CH3CCH2* → CH2CCH2* + H* on the Si-terminated NiSi2(111) surface / optB88-vdW//rev-vdW-DF2 (remark: not checked against measurements) / reaction energy (each species adsorbed separately): 0.07 eV